Computed values

When a (1 1 0)-oriented MnAgAl2 surface (space group P4/mmm, No. 123) (7.9 Å film) is calculated with DFT-r2SCAN, the calculated band gap is 0.00 eV.
When a (1 1 0)-oriented Ag4Cu surface (space group I4/m, No. 87) (13.4 Å film) is calculated with DFT-HSE06, the calculated band gap is 0.00 eV.
We ran DFT-HSE06 on MgCd4S3TeSe (space group Pm) and found that its calculated band gap is 1.30 eV.
We ran PBEsol+DMFT on NiAgPd2In (space group Cm) and found that its calculated band gap is 0.00 eV.
We ran DFT (LDA) on a (1 1 0)-oriented MgAuIn surface (space group F-43m, No. 216) (9.1 Å film) and found that its calculated band gap is 0.00 eV.
When ordered Sn1.5Ge0.5O3 (space group R3, No. 146) is calculated with r²SCANh, the calculated band gap is 3.47 eV.
When a sheet of AgBSe2 (space group P-1) (2 layers) is calculated with rVV10, the calculated band gap is 1.15 eV.
When a (1 1 0)-oriented Y2PtIn surface (space group P4/mmm, No. 123) (7.5 Å film) is calculated with HISS, the calculated band gap is 0.00 eV.
We ran AM05 on Mg5RhIn2 (space group Amm2, No. 38) and found that its calculated band gap is 0.00 eV.
We ran DFT-HSE06 on Nb5Te4 (space group I4/m, No. 87) and found that its calculated band gap is 0.00 eV.
We ran DFT-PBEsol on CaAuMgZnGa (space group C2, No. 5) and found that its calculated band gap is 0.00 eV.
We ran DD-RSH-CAM on GeSe2 (germanium(IV) selenide) (space group P3121, No. 152) and found that its calculated band gap is 2.14 eV. In experiments on GeSe2 (amorphous), the optical gap is 2.1 eV (298 K).
When YTaAl (space group P4/nmm) is calculated with DFT-HSE06, the calculated band gap is 0.00 eV.
When ZrNbO4 (space group I41md, No. 109) is calculated with PBEsol+DMFT, the calculated band gap is 0.00 eV.
We ran DFT-HSE06 on ordered Ta1.25Nb0.75N3 (space group Pm, No. 6) and found that its calculated band gap is 0.00 eV.
When LiFeO3 (space group Pnna, No. 52) is calculated with DFT-HSE06 (remark: not the ground state; doubtful), the calculated band gap is 0.93 eV.